Calculated properties

According to r2SCAN, TiAgZn2 [Fm-3m] has a minimum Ag–Zn interatomic distance of 2.71 Å and a minimum Ti–Zn interatomic distance of 2.71 Å. According to r2SCAN, MgPdZn4 [F-43m] has a DOS at the Fermi level of 0.18 per eV per atom.